RuP2 (010) on Mg4Ta2O9 (0001) / r2SCAN+rVV10 / work of separation per unit area 0.50 J/m² / minimum interfacial distance 2.73 Å / interface dipole barrier 0.19 eV